First-principles data

rev-vdW-DF2//r2SCAN+rVV10 predicts that the etch step (*CH2)2(*O)SiF + H2O(g) → (*CH2)(*O)SiF(OH) + *CH3 (H2O breaking the Si-C back bond; CH2 in place of two of the site's O neighbours) on α-cristobalite SiO2(101) with a single-silanol density of 4.9 × 10^14 cm⁻² (A = 1.63 nm² per surface cell) (remark: not checked against measurements) has a ΔE_ads before reaction (negative if bound) of -0.57 eV and a ΔE from the separated reactants to the product of -0.41 eV.

rev-vdW-DF2//r2SCAN+rVV10 predicts that the etch step (*Si)3SiBr + HF(g) → (*Si)2SiBrF + *SiH (HF breaking the Si-Si back bond) on (111)-oriented silicon in which every top surface atom carries one H atom (1.15 nm² slab model) (remark: not checked against measurements) has a ΔE_ads prior to reaction (< 0 when bound) of -0.22 eV.